zinc-blende InP (F-43m), Ga on P's site, charge +3, spin 1/2, about Cs symmetry, nucleus: P with 4 In at 2.54 to 2.56 Å, 7.23 Å from the atom with the most spin, mean of 2 alike by DD-PBE0 on HSE06 geometries (remark: this charge is never the stable one; the isotropic part lacks core polarization) → isotropic component of the phosphorus-31 hyperfine tensor 18.4 MHz, anisotropic part of the ³¹P hyperfine tensor, (A∥ − a_iso)/2 6.09 MHz
zinc-blende GaP (F-43m), S on P's site next to S on P's site, charge +1, spin 1/2, about C2v symmetry, nucleus: P with 4 Ga at 2.35 to 2.36 Å, 9.7 Å from the atom with the most spin, mean of 4 alike by PBEsol on HSE06 geometries (remark: this charge is never the stable one; the isotropic part lacks core polarization; in a test radical the isotropic part was over 25% off the all-electron value) → isotropic component of the phosphorus-31 hyperfine tensor 13.8 MHz, anisotropic part of the ³¹P hyperfine tensor, (A∥ − a_iso)/2 0.27 MHz
zircon-type hafnium orthosilicate, F-for-O substitution neighboring a P-for-Si substitution, charge -1, spin 1/2, about C1 symmetry, nucleus: P with 3 O at 1.66 to 1.78 Å and 1 Si at 2.45 Å, part of the defect and with the most spin by DD-PBE0 on HSE06 geometries (remark: this charge is never the stable one; the isotropic part lacks core polarization) → isotropic component of the phosphorus-31 hyperfine tensor 1766 MHz, anisotropic part of the ³¹P hyperfine tensor, (A∥ − a_iso)/2 190 MHz
wurtzite gallium(III) nitride (No. 186), B-for-Ga substitution neighboring a P-for-N substitution, charge +1, spin 1/2, about Cs symmetry, nucleus: P with 1 B at 2.15 Å and 3 Ga at 2.25 to 2.26 Å, part of the defect and with the most spin by r2SCAN on HSE06 geometries (remark: this charge is never the stable one; the isotropic part lacks core polarization) → isotropic component of the phosphorus-31 hyperfine tensor 213 MHz, anisotropic part of the ³¹P hyperfine tensor, (A∥ − a_iso)/2 131 MHz